We ran DFT (r2SCAN) on B2 cobalt monosilicide and found that its ΔHf is -0.33 eV/atom. Measurements on CoSi (P213) find a formation enthalpy of -100 kJ/mol, or -0.52 eV/atom (298 K).